Computed values

Compound & Symmetry & Theory & Net magnetic moment [μB per atom] \\
\hline
bismuth orthoborate & R-3c & r²SCAN & 0.00 \\